DFT results

crystal & system & functional & result \\
\hline
Si(111), with one H on each top Si atom & etch step (*Si)3SiH + HF(g) → (*Si)2SiHF + *SiH (HF breaking the Si-Si back bond), 1.15 nm² cell & r2SCAN+rVV10 & length of the new Si-F bond in the product 1.62 Å; length of the new Si-H bond in the product 1.49 Å \\
α-quartz SiO2(0001) with 9.7 geminal silanols per nm² & etch step (*O)2SiF(OH) + HF(g) + H2O(g) → (*O)SiF2(OH) + *OH + H2O(g) (HF breaking the Si-O back bond, with H2O as the proton's relay), 1.44 nm² cell & r2SCAN+rVV10 & length of the new Si-F bond in the product 1.59 Å; length of the new O-H bond in the product 0.97 Å \\